Simulation summary

We ran r2SCAN molecular dynamics on a recoiling As atom in AlAs (space group F-43m) (PKA bonded to 4 Al, 144-atom supercell, 0 K, recoil along [-0.08 -1 -0.75], 33° from the direction to a bonded neighbor, impact parameter 0.6 Å relative to the As atom 4.0 Å ahead) and found that its greatest distance of the primary recoil atom from its original site for an initial kinetic energy of 51.4 eV is 6.04 Å.